First-principles data

H<sub>3</sub>PO<sub>4</sub>-induced splitting of TaO(OH)<sub>2</sub>-OTaO(OH)<sub>2</sub> (Ta<sub>2</sub>O<sub>5</sub> model cluster) at its Ta–O bond under aqueous conditions, 3 additional explicit water molecules, 1 M etchant, pathway in which the metal first binds the incoming group by r²SCAN-D4/SMD//B3LYP-D4 (remark: this method missed its lab check; the change with temperature is unreliable; the metal has fewer neighbors than in many solids, so may react far more easily than its film; the metal may hold too few waters; ωB97M-V's barriers on metals are below measured ones; forms with a further bridge, which can be much lower, were left out) => log₁₀(k<sub>TST</sub>/s⁻¹) per bond (80 °C, [etchant] = 1 M) 3.6, log₁₀(k<sub>TST</sub>/s⁻¹) per bond (160 °C, [etchant] = 1 M) 5.1